Relaxed structures from a DFT study of Si on Hf's site next to Ti on Hf's site in HfO2 (Pca21)

They can include metastable forms, forms that only their symmetry keeps from distorting, and reference structures, such as a clean host or a free molecule. Many lattices were held, and may come from another functional. Learned potentials proposed many of the starting structures, and made any amorphous part.

A supercell with the defect (30 Hf, 64 O, 1 Si and 1 Ti atoms, charge -1, net moment 1 μB), relaxed in r2SCAN:
96
Lattice="10.4922 0 0 0 5.0301 10.1176 5.2461 -10.0602 0" pbc="T T T"
Hf 5.391 -8.867 0.002
Hf 10.666 -8.89 0.012
Hf 8.053 -6.204 0.018
Hf 10.659 -3.852 0.021
Hf 5.452 -3.834 0
Hf 2.802 -1.161 0.003
Hf 8.034 -1.155 0.013
O 6.667 -5.21 1.247
O 4.037 -4.854 1.212
O 4.026 0.208 1.223
O 11.906 -5.216 1.263
O 9.303 -4.868 1.297
O 1.379 -0.209 1.259
O 9.245 0.209 1.29
O 6.649 -0.213 1.352
O 11.203 -7.853 1.749
O 3.346 -2.216 1.735
O 8.562 -2.218 1.739
O 5.9 -7.875 1.795
O 8.566 -7.208 1.844
O 13.763 -7.193 1.849
O 5.947 -2.869 1.822
O 11.193 -2.855 1.809
Hf 5.051 -6.188 2.516
Hf 12.946 -3.853 2.502
Hf 10.24 -1.19 2.542
Hf 2.379 1.167 2.515
Hf 10.327 -6.251 2.557
Hf 7.694 -3.847 2.578
Hf 5.016 -1.122 2.601
Hf 7.595 1.186 2.647
O 3.459 -0.114 3.576
O 11.711 -5.258 3.807
O 6.452 -5.233 3.789
O 9.083 -4.986 3.824
O 3.841 -4.833 3.773
O 11.48 -0.153 3.817
O 5.945 0.277 3.812
O 8.862 0.061 3.855
O 14.984 -7.227 4.304
O 12.414 -2.879 4.312
O 7.18 -2.816 4.328
O 9.76 -2.3 4.266
O 1.892 2.15 4.345
O 4.546 -2.185 4.37
O 9.866 -7.456 4.461
O 7.121 2.165 4.515
Hf 5.473 -3.831 5.048
Hf 8.075 -6.298 5.095
Hf 13.298 -6.169 5.075
Hf 10.668 -3.885 5.051
Hf 2.751 -1.193 5.06
Hf 10.605 1.184 5.09
Ti 8.186 -1.264 5.195
Si 5.612 1.319 5.196
O 4.227 0.32 6.056
O 6.695 -0.084 6.19
O 6.693 -5.221 6.313
O 9.319 -4.844 6.337
O 14.548 -4.805 6.322
O 11.949 -0.148 6.333
O 11.936 -5.203 6.355
O 9.323 0.204 6.388
O 11.245 -2.82 6.823
O 5.931 2.153 6.755
O 5.988 -2.832 6.87
O 8.611 -2.17 6.918
O 3.369 -2.085 6.894
O 0.72 2.205 6.862
O 3.333 2.902 6.932
O 8.594 2.882 6.874
Hf 5.14 -1.068 7.447
Hf 7.732 1.156 7.542
Hf 10.359 -6.205 7.595
Hf 15.579 -6.181 7.597
Hf 7.71 -3.864 7.599
Hf 12.98 -3.806 7.59
Hf 10.356 -1.165 7.614
Hf 2.472 1.206 7.586
O 6.466 -5.201 8.845
O 9.105 -4.84 8.838
O 6.496 -0.186 8.797
O 3.879 0.205 8.752
O 11.725 -5.201 8.876
O 14.334 -4.821 8.857
O 11.732 -0.177 8.86
O 9.094 0.206 8.88
O 7.149 2.206 9.329
O 7.19 -2.876 9.433
O 12.421 -2.844 9.372
O 9.807 -2.165 9.407
O 4.562 -2.14 9.391
O 1.92 2.174 9.385
O 4.558 2.865 9.38
O 9.794 2.883 9.401
Hf 13.316 -1.173 10.095

A supercell with the defect (30 Hf, 64 O, 1 Si and 1 Ti atoms, charge -1, net moment 1 μB), relaxed in HSE06:
96
Lattice="10.4922 0 0 0 5.0301 10.1176 5.2461 -10.0602 0" pbc="T T T"
Hf 5.391 -8.864 0.006
Hf 10.666 -8.887 0.019
Hf 8.053 -6.209 0.028
Hf 5.455 -3.828 0.008
Hf 10.655 -3.849 0.035
Hf 2.803 -1.161 0.011
Hf 8.035 -1.159 0.02
O 6.68 -5.198 1.25
O 4.05 -4.865 1.212
O 4.038 0.196 1.222
O 11.922 -5.202 1.269
O 9.318 -4.885 1.299
O 1.392 -0.195 1.259
O 9.261 0.192 1.283
O 6.658 -0.202 1.356
O 11.205 -7.844 1.745
O 3.351 -2.225 1.727
O 8.57 -2.231 1.731
O 5.909 -7.862 1.781
O 8.571 -7.22 1.837
O 13.769 -7.205 1.837
O 5.955 -2.855 1.806
O 11.197 -2.843 1.802
Hf 5.046 -6.193 2.524
Hf 12.944 -3.846 2.511
Hf 2.373 1.169 2.523
Hf 10.322 -6.257 2.571
Hf 7.687 -3.843 2.587
Hf 10.235 -1.191 2.553
Hf 5.013 -1.121 2.605
Hf 7.59 1.188 2.655
O 3.446 -0.128 3.569
O 6.43 -5.218 3.789
O 11.693 -5.246 3.815
O 9.065 -4.995 3.826
O 3.82 -4.848 3.774
O 11.463 -0.129 3.814
O 8.841 0.044 3.842
O 5.942 0.277 3.815
O 7.132 -7.894 4.335
O 14.973 -7.239 4.294
O 12.404 -2.863 4.305
O 7.164 -2.809 4.312
O 9.754 -2.309 4.262
O 4.537 -2.198 4.353
O 9.861 -7.462 4.457
O 7.112 2.172 4.502
Hf 8.077 -6.3 5.109
Hf 13.294 -6.174 5.082
Hf 10.67 -3.877 5.063
Hf 5.475 -3.824 5.056
Hf 2.761 -1.196 5.068
Hf 10.612 1.197 5.103
Ti 8.181 -1.265 5.199
Si 5.609 1.318 5.196
O 4.256 0.306 6.045
O 6.713 -0.079 6.201
O 6.708 -5.209 6.315
O 9.336 -4.859 6.34
O 14.56 -4.817 6.324
O 11.971 -0.133 6.337
O 11.951 -5.193 6.362
O 9.34 0.189 6.387
O 5.938 2.158 6.745
O 11.259 -2.808 6.816
O 6.002 -2.819 6.858
O 8.631 -2.188 6.906
O 3.386 -2.098 6.879
O 0.73 2.221 6.852
O 3.341 2.891 6.928
O 8.604 2.867 6.858
Hf 5.144 -1.065 7.45
Hf 7.734 1.157 7.548
Hf 10.361 -6.213 7.603
Hf 15.576 -6.182 7.605
Hf 7.712 -3.859 7.607
Hf 12.984 -3.802 7.598
Hf 10.357 -1.171 7.625
Hf 2.464 1.217 7.609
O 3.864 0.191 8.747
O 6.454 -5.191 8.846
O 9.096 -4.851 8.84
O 6.484 -0.174 8.802
O 11.716 -5.193 8.882
O 14.323 -4.831 8.857
O 11.717 -0.165 8.868
O 9.082 0.192 8.882
O 7.141 2.217 9.317
O 7.185 -2.866 9.421
O 12.413 -2.832 9.36
O 4.553 -2.151 9.381
O 9.801 -2.176 9.399
O 1.908 2.186 9.382
O 4.548 2.852 9.369
O 9.784 2.87 9.387
Hf 13.318 -1.177 10.104

A supercell with the defect (30 Hf, 64 O, 1 Si and 1 Ti atoms, charge -1, net moment 1 μB), relaxed in PBEsol:
96
Lattice="10.4922 0 0 0 5.0301 10.1176 5.2461 -10.0602 0" pbc="T T T"
Hf 5.392 -8.867 -0.001
Hf 10.667 -8.89 0.009
Hf 8.055 -6.204 0.016
Hf 10.66 -3.855 0.015
Hf 8.037 -1.154 0.009
O 4.034 -4.852 1.217
O 4.022 0.21 1.227
O 6.665 -5.212 1.253
O 11.901 -5.22 1.264
O 9.3 -4.863 1.302
O 1.374 -0.214 1.261
O 9.242 0.214 1.299
O 6.647 -0.215 1.35
O 11.206 -7.856 1.748
O 3.344 -2.214 1.734
O 8.562 -2.212 1.741
O 5.899 -7.878 1.794
O 8.568 -7.207 1.84
O 13.765 -7.191 1.847
O 5.948 -2.873 1.825
O 11.193 -2.859 1.807
Hf 5.053 -6.186 2.514
Hf 12.947 -3.857 2.498
Hf 10.243 -1.191 2.536
Hf 2.38 1.164 2.51
Hf 10.328 -6.25 2.553
Hf 7.697 -3.845 2.577
Hf 5.015 -1.122 2.595
Hf 7.599 1.182 2.643
O 3.466 -0.108 3.582
O 11.717 -5.262 3.807
O 6.459 -5.229 3.795
O 9.088 -4.984 3.828
O 3.847 -4.829 3.777
O 11.491 -0.164 3.819
O 5.95 0.275 3.799
O 8.876 0.064 3.87
O 14.986 -7.223 4.303
O 12.412 -2.884 4.307
O 7.192 -2.805 4.339
O 9.756 -2.297 4.267
O 1.888 2.146 4.342
O 4.545 -2.183 4.369
O 9.865 -7.446 4.46
O 7.127 2.162 4.513
Hf 10.669 -3.892 5.045
Hf 5.475 -3.829 5.047
Hf 8.077 -6.301 5.091
Hf 13.303 -6.167 5.072
Hf 2.746 -1.196 5.056
Hf 10.602 1.177 5.083
Ti 8.211 -1.269 5.201
Si 5.619 1.313 5.197
O 4.215 0.317 6.066
O 6.689 -0.085 6.179
O 6.689 -5.225 6.318
O 9.312 -4.837 6.343
O 14.546 -4.801 6.324
O 11.938 -0.153 6.334
O 11.93 -5.205 6.355
O 9.31 0.218 6.397
O 11.241 -2.823 6.817
O 5.932 2.153 6.764
O 5.984 -2.835 6.872
O 8.601 -2.16 6.917
O 3.365 -2.083 6.895
O 0.719 2.201 6.858
O 3.334 2.902 6.929
O 8.59 2.89 6.877
Hf 5.135 -1.07 7.447
Hf 7.728 1.156 7.54
Hf 10.356 -6.201 7.593
Hf 15.578 -6.181 7.593
Hf 7.706 -3.867 7.597
Hf 12.975 -3.807 7.587
Hf 10.353 -1.162 7.606
Hf 2.471 1.201 7.579
O 6.467 -5.202 8.849
O 9.106 -4.838 8.843
O 6.497 -0.188 8.799
O 3.881 0.207 8.76
O 11.727 -5.202 8.876
O 14.335 -4.818 8.861
O 11.735 -0.18 8.861
O 9.096 0.207 8.885
O 7.151 2.203 9.333
O 7.188 -2.877 9.432
O 12.42 -2.847 9.37
O 9.806 -2.165 9.402
O 4.562 -2.138 9.386
O 1.919 2.171 9.38
O 4.558 2.868 9.38
O 9.796 2.886 9.401
Hf 13.317 -1.172 10.092
Hf 5.454 1.195 10.115
Hf 2.803 3.868 10.117

A supercell with the defect (30 Hf, 64 O, 1 Si and 1 Ti atoms, charge -1, net moment 1 μB), relaxed in RPBE:
96
Lattice="10.4922 0 0 0 5.0301 10.1176 5.2461 -10.0602 0" pbc="T T T"
Hf 10.668 -8.895 0.002
Hf 8.055 -6.2 0.005
Hf 10.665 -3.855 0.004
Hf 8.037 -1.151 0.002
O 6.65 -5.227 1.243
O 4.019 -4.839 1.209
O 4.01 0.224 1.224
O 11.886 -5.234 1.254
O 9.285 -4.848 1.292
O 1.362 -0.229 1.255
O 6.637 -0.231 1.346
O 9.225 0.232 1.294
O 5.885 -7.896 1.816
O 11.196 -7.867 1.756
O 5.934 -2.89 1.844
O 11.182 -2.873 1.822
O 3.335 -2.202 1.75
O 8.549 -2.199 1.755
O 8.554 -7.191 1.857
O 13.752 -7.175 1.869
Hf 5.055 -6.184 2.507
Hf 10.33 -6.248 2.542
Hf 12.947 -3.861 2.491
Hf 10.243 -1.188 2.529
Hf 2.385 1.161 2.503
Hf 7.698 -3.851 2.568
Hf 5.021 -1.124 2.596
Hf 7.599 1.182 2.639
O 3.487 -0.084 3.591
O 11.729 -5.276 3.797
O 6.478 -5.25 3.789
O 9.102 -4.971 3.82
O 3.865 -4.811 3.77
O 11.508 -0.183 3.815
O 5.965 0.264 3.808
O 8.892 0.083 3.864
O 14.999 -7.207 4.321
O 12.427 -2.9 4.325
O 7.194 -2.81 4.344
O 9.764 -2.28 4.28
O 4.557 -2.165 4.394
O 1.899 2.128 4.359
O 9.874 -7.45 4.466
O 7.137 2.149 4.539
Hf 10.666 -3.889 5.036
Hf 5.473 -3.835 5.037
Hf 2.744 -1.189 5.047
Hf 8.077 -6.301 5.079
Hf 13.302 -6.164 5.066
Hf 10.599 1.17 5.07
Ti 8.188 -1.258 5.189
Si 5.618 1.309 5.201
O 4.194 0.338 6.066
O 6.669 -0.09 6.17
O 6.675 -5.238 6.306
O 11.915 -5.217 6.345
O 9.295 -4.823 6.332
O 14.532 -4.787 6.316
O 11.922 -0.167 6.324
O 9.298 0.223 6.383
O 11.223 -2.838 6.836
O 5.917 2.14 6.781
O 5.968 -2.85 6.887
O 3.345 -2.063 6.916
O 8.579 -2.142 6.934
O 0.704 2.182 6.876
O 3.317 2.921 6.945
O 8.575 2.908 6.9
Hf 5.135 -1.07 7.44
Hf 7.727 1.159 7.533
Hf 10.355 -6.196 7.584
Hf 15.582 -6.181 7.585
Hf 7.707 -3.868 7.589
Hf 12.975 -3.809 7.579
Hf 10.35 -1.16 7.598
Hf 2.48 1.192 7.56
O 6.482 -5.216 8.842
O 9.12 -4.823 8.835
O 6.513 -0.205 8.789
O 11.753 -0.195 8.848
O 3.899 0.224 8.754
O 11.74 -5.215 8.866
O 14.35 -4.804 8.852
O 9.111 0.223 8.873
O 12.436 -2.866 9.39
O 4.579 -2.121 9.405
O 9.82 -2.149 9.418
O 1.939 2.153 9.394
O 7.165 2.186 9.352
O 4.575 2.884 9.396
O 9.812 2.903 9.421
O 7.202 -2.894 9.452
Hf 5.392 -3.839 10.113
Hf 13.315 -1.172 10.085
Hf 5.451 1.19 10.107
Hf 2.803 3.867 10.109
